{"compound": "L12 NiPd3", "method": "PBE", "remark": "doubtful: it includes the strain energy of another functional's geometry", "mixing energy relative to Ni and Pd in the Fm-3m structure [meV atom⁻¹]": 25.37}
{"compound": "L10 NiPd", "method": "PET-OMat-S (machine-learned potential)", "remark": "doubtful: the cell and its end members may not have kept one structure", "mixing energy relative to Ni and Pd in the Fm-3m structure [meV atom⁻¹]": 23.37}